{"formula": "shorted MIM structure with TiN(001) plates and a (001)-oriented P4mm PbTiO3 insulator", "case": "16 cation planes thick, ending in TiO2 below and PbO above, rock-salt TiN strained to fit the film, abrupt single-domain model, polarized toward the top interface, at the interface that the polarization points away from", "xc": "r2SCAN+rVV10", "remark": "not checked against measurements; the electrode is strained by up to 8.1%", "Ti–Ti contact density across the film/electrode interface [per nm²]": 26.6, "smallest d(Ti–Ti) between film and electrode [angstrom]": 3.06, "average Ti(film)–Ti(electrode) contact distance [angstrom]": 3.06}